Computed values

r2SCAN+U predicts that LiNi2P3O10 in P21/m (at 600 K) has a Λ_median of heat-carrying phonons of 18 nm, a κ-weighted median phonon speed of 3.8 km s⁻¹ and a median relaxation time of heat-carrying phonons of 4.0 ps.

r2SCAN with spin–orbit coupling predicts that mobile electrons in sodium indium tungstate in P2/c (remark: The electrons are so heavy that they may hop rather than move in bands, which the calculation assumes) has a maximum power factor per unit relaxation time (PF/τ) at 300 K of 13 ×10¹⁰ W/(m K² s), a maximum power factor per unit relaxation time (PF/τ) at 600 K of 16 ×10¹⁰ W/(m K² s) and a maximum power factor per unit relaxation time (PF/τ) at 900 K of 15 ×10¹⁰ W/(m K² s).